diffusion of the Ta vacancy along the Σ13 (31-40) twin boundary in WC-type TaN / DFT (r2SCAN) (remark: not checked against measurements) / segregation energy from the same defect in bulk TaN (negative if bound): -1.09 eV